Calculated properties

Formula & Space group & System & Method & Remark & Result \\
\hline
CNH adsorbed on the Al/Co termination of CoAl(110) & - & - & r2SCAN+rVV10//rev-vdW-DF2 & the same calculation in rev-vdW-DF2 missed its lab check; the slab's lower magnetic state isn't used & formation energy w.r.t. CH4(g) + NH3(g) + H2(g) 1.42 eV \\
amorphous In-Ga-Zn oxide (In:Ga:Zn = 5:1:3) & - & Zn atom (bonded to 4 O; 3.49 Å from the defect) at an O vacancy holding one H (charge -1; as H on metal; the missing O was bonded to 2 In, 1 Ga and 1 Zn; nearest metals In at 1.8 Å, In at 1.9 Å, In at 2.7 Å, In at 3.3 Å and Ga at 3.6 Å) & LAK on r2SCAN geometries & such values missed their lab check; a learned potential made the glass; it may ionize in a larger cell; metals trap two of the electrons, and in HSE06 such forms are almost never as stable as charge +1 & zinc-67 quadrupolar coupling C_Q 16.4 MHz \\
dissociative electron ionisation of an isolated CrH2 molecule into CrH⁺, atomic hydrogen and 2 outgoing electrons & - & - & r2SCAN-D4//ωB97X-D3(BJ) & not checked against measurements & thermodynamic energy threshold E_thr at 0 K 9.99 eV \\
WO3 & P21/c & interstitial B & r²SCAN & the spin is unsure; a lower state may be missing; this charge state isn't settled & on-site magnetic moment of B in the +2 charge state, integrated over the PAW sphere 0.00 μ_B \\
Hf(NMe2)4 adsorbed on a free monolayer of WSe2 & - & undissociated, 0.66 molecules/nm² & r2SCAN+rVV10 & - & nearest nonbonded approach of adsorbate H to surface Se 2.84 Å \\
a-Al2O3 (7.2 OH/nm²) & - & reaction O-H* + MoO2Cl2 → O-MoO2Cl* + HCl at a full inhibitor layer of acetylacetone (enol) (bound by Hacac + OH* → C5H7O2* + H2O; 3.6 per nm²), less one molecule per cell,, 10 Pa gas pressure, 1.11 nm² cell & transition-state theory on rev-vdW-DF2//r2SCAN+rVV10 & not checked against measurements; from a constrained structure, not a true saddle; one patch of a glass that a learned potential made; the slab has a lower form; the top may be a constrained point on the way into the layer; with estimated vibrations & activation energy of the reaction from the adsorbed state, from the local Arrhenius slope at 400 °C 0.36 eV; log10(k/s⁻¹) from the adsorbed state at 400 °C 9.7; log10 of the backward rate constant (s⁻¹) at 400 °C 6.9; log10 of the probability of reaction per gas-surface collision at 400 °C -5.6 \\
amorphous Ga-Zn-O with Ga:Zn = 1:5 & - & O atom (bonded to 1 Ga and 2 Zn; 2.72 Å from the defect) at an O vacancy (charge +2; the missing O was bonded to 1 Ga and 2 Zn; nearest metals Zn at 2.0 Å, Ga at 2.0 Å, Zn at 2.5 Å, Zn at 3.2 Å and Ga at 3.2 Å) & LAK on r2SCAN geometries & such values missed their lab check; a learned potential made the glass & electric quadrupole coupling constant C_Q of the O-17 nucleus 4.07 MHz \\
an isolated pair of neutral O and Tc atoms & - & lowest electronic state found, head-on collision, by centre-of-mass energy & scalar-relativistic CCSD(T) & not checked against measurements & apsis of the collision at 1000 eV 0.4398 Å \\
C11b MoSi2(110) / 4 atomic planes of bcc Mo(110) / C11b MoSi2(110) junction & - & stack listed bottom to top, 4:10:4 surface unit cells, maximum strain 0.9%, twist between close-packed rows of successive crystals 4° then 4° & r²SCAN & an idealized interface & net areal charge density σ_Bader of the lower MoSi2 -1.7 e/nm²; electrons lost per unit area by the Mo (Bader analysis, negative if gained) 3.4 e/nm²; Q_Bader/A of the upper MoSi2 -1.7 e/nm² \\
Si(100)-2×1 saturated with one NH2 and one H per dimer (NH2 groups aligned on one side of the row) & - & band of the symmetric N-H stretch of NH2 bonded to Hf and Si (one mode per cell) at the reacting site after the step N-H* + HfCl4 → N-HfCl3* + HCl, cell area 1.2 nm² & PBEsol & not checked against measurements; the product may have lower forms; rough, from few k-points & absolute IR intensity A per cell (E ∥ surface, both directions summed) 34 km/mol \\
Hf–O bond cleavage in Hf(OH)3-OHf(OH)3 (a cluster model of HfO2) by F⁻ in aqueous solution & - & microsolvated by 3 extra waters, 1 mol/L etchant, metal binds the entering ligand first & r2SCAN-D4/SMD//B3LYP-D4 & this method missed its lab check; the change with temperature is unreliable; the metal has fewer neighbors than in many solids, so may react far more easily than its film; the metal may hold too few waters; ωB97M-V's barriers on metals are below measured ones; forms with a further bridge, which can be much lower, were left out & log10 of the per-bond transition state theory rate in s⁻¹ at 80 °C in 1 M etchant 6.0 \\
gas-phase dissociation GaMe3(NCMe) → GaMe2(NCMe) + CH3 & - & NCMe: acetonitrile & r2SCAN-D4//ωB97X-D3(BJ) & not checked against measurements & bond dissociation energy (BDE) at 0 K 3.01 eV \\
diffusion of the Si self-interstitial in bulk B20 CoSi & - & - & r²SCAN & this method missed its lab check; the defect's lowest form includes an antisite, and might come apart & migration energy 0.59 eV \\
quartz (silica) & #154 & H-H pair (H(i)–H(i)), spin-polarized, total moment 1 μB at charge state -1 and 0 μB at charge state -2 & DD-r2SCAN & one charge is never the lowest (negative U); the pair isn't bound at some charges & (−1/−2) CTL above the VBM 7.67 eV; (−1/−2) CTL below the CBM 2.91 eV \\
gaseous tetrachlorooxotungsten (WOCl4) & - & W atom (bonded to O and 4 Cl), free molecule & HSE06 ΔSCF on r2SCAN+rVV10 geometries & its lab check passed, but lacked some of these elements; its calibration, in a metal, may not carry over; functionals disagree widely; less sure for a transition metal in a compound & W 4f7/2 XPS binding energy on the vacuum scale with single-line experimental calibration 43.46 eV \\
am-Ga2O3 & - & O atom (bonded to 3 Ga; 2.57 Å from the defect) at an O vacancy holding one H (charge +1; as H on metal; the missing O was bonded to 3 Ga; nearest metals Ga at 1.8 Å, Ga at 1.9 Å, Ga at 2.4 Å, Ga at 3.3 Å and Ga at 3.6 Å) & r²SCAN & not checked against measurements; a learned potential made the glass; without the cell's charged background, about 0.2 eV higher per unit of positive charge; with the core hole its sign may differ & initial-state contribution to the O 1s binding energy shift from the average over O atoms in the defect-free film 0.38 eV; initial-state chemical shift of the O 1s XPS binding energy from the same atom's defect-free value 0.12 eV \\
titanium silicon carbide (Ti3SiC2) & #194 & Co(i) diffusion & PBEsol on r2SCAN geometries & not checked against measurements & activation energy for migration within the (001) plane 0.33 eV; Em (3D), upper bound 5.76 eV; dissolution energy of Co at the rate-limiting saddle point (reference: bulk cobalt) 0.81 eV \\
the 180° domain wall on (11-20) in wurtzite AlN & - & the armchair inversion boundary, at +5% biaxial strain across the polar axis & PBEsol & not checked against measurements & EDW 216.5 mJ/m²; energy barrier for domain-wall motion by one step, per unit area 146.4 mJ/m²; ΔP across the domain wall 216.4 μC/cm² \\
Ca-Si co-doped wurtzite AlN with 8.33% Ca and 8.33% Si on the cation sites & - & (0001)-oriented film at +3% biaxial strain, single Al40Ca4Si4N48 special quasirandom structure, monodomain & PBEsol & not checked against measurements & elastic constant C11 287 GPa; elastic constant C12 95 GPa; elastic constant C13 106 GPa; elastic constant C33 235 GPa; elastic constant C44 108 GPa \\
reaction Ru(CH2CHCHCH2)(PhEt)* → Ru(CH2CHCHCH2)* + PhEt* on Ru(10-15) & - & PhEt: ethylbenzene & RPBE//rev-vdW-DF2 & this method puts whole depositions too far uphill & reaction energy relative to isolated adsorbed species, without coadsorbate interactions -1.52 eV \\
ScNi2Si2 & #139 & - & PBEsol + Boltzmann transport & the same calculation in r2SCAN missed its lab check & λa at 295 K, electron mean free path from (ρλ)_a/ρph,a 5.63 nm; EMFP at 295 K, ∥ c (ρλ product / phonon-limited resistivity) 6.15 nm; current-weighted electron MFP along a at 295 K 6.59 nm; current-weighted average electronic mean free path in the c direction at 295 K 7.08 nm \\
gas-phase reaction ReCl4 → ReCl3 + Cl & - & - & a collision-limit estimate on CCSD(T)//PBE0-D3(BJ) & not checked against measurements; a ground state's spin is unsure & upper limit of log10 k∞ (k∞ in s⁻¹) at 200 °C -15.8; upper limit of log10 k∞ (k∞ in s⁻¹) at 300 °C -10.1; upper limit of log10 k∞ (k∞ in s⁻¹) at 400 °C -6.0 \\
H/Mo(110) (single adatom) & - & - & r2SCAN+rVV10 & - & shortest distance to an Mo atom at the transition state of the lowest-barrier hop 1.89 Å; vertical distance above the clean surface's outermost atom at the saddle of the minimum-barrier hop 1.37 Å; Bader partial charge at the lowest-barrier hop's transition state -0.47 e; adatom spin moment magnitude (Hirshfeld) at the lowest-barrier hopping saddle point 0.00 μ_B \\
Pt_Mo–H_ad defect pair in a free-standing trigonal-prismatic (2H) MoS2 monolayer & - & - & rev-vdW-DF2 & - & most stable charge state for EF at midgap 0.00 e \\